| Formula | Symmetry | Method | Remark | Result |
|---|---|---|---|---|
| Ni$_{37}$O$_{40}$Os$_{2}$ | No. 2 | r²SCAN+U | - | maximum local magnetic moment 1.66 μ_B; μ_0M_s 0.03 T; ferromagnetic stabilization energy relative to the lowest competing magnetic order -95 meV per magnetic atom |
| CrFe2 | P-3m1 | r²SCAN | - | maximum local magnetic moment 2.55 μ_B; μ_0M_s 1.38 T; abs(P(E$_{F}$)) 40 %; ferromagnetic stabilization energy relative to the lowest competing magnetic order 87 meV per magnetic atom |
| Ru4Zn2SnGe | P4/mmm | r²SCAN+rVV10 | the magnetic order is undecided | maximum local magnetic moment 0.24 μ_B; μ_0M_s 0.11 T; abs(P(E$_{F}$)) 36 %; ferromagnetic stabilization energy relative to the lowest competing magnetic order 3 meV per magnetic atom |
| MnNi$_{2}$O$_{14}$Re$_{2}$Te | No. 163 | r²SCAN+U+rVV10 | the magnetic order is undecided | maximum local magnetic moment 2.56 μ_B; μ_0M_s 0.05 T; ferromagnetic stabilization energy relative to the lowest competing magnetic order -1.5 meV per magnetic atom |